transition state 3 for aqueous-phase rupture of the Si–N bond by HCl in a SiF3-N(SiH3)2 cluster representing silicon nitride, 3 further explicit waters, etchant at 1 mol/L, its parts already together, associative path; at this point: H transfer by ωB97M-V/SMD//B3LYP-D4 → Wiberg bond index of the Si–N bond to the leaving group 0.63, IAO charge on the central Si atom 1.97 e, charge of the departing N atom in the intrinsic atomic orbital basis -1.25 e